{"compound": "Zn3PbSeSTe2", "space_group": "Cm, #8", "system": "on the lattice of CdZn3SeSTe2", "method": "PBE0", "theoretical band gap [eV]": 1.84}
{"compound": "CSi3O8", "space_group": "Cmmm", "method": "HSE06@PBE", "theoretical band gap [eV]": 4.15}
{"compound": "PbMgO2", "space_group": "P4mm, #99", "system": "at 3 GPa", "method": "HSE06@PBE", "theoretical band gap [eV]": 2.19}
{"compound": "C15 Pt2Ca", "space_group": "Fd-3m, #227", "method": "WC", "theoretical band gap [eV]": 0.00}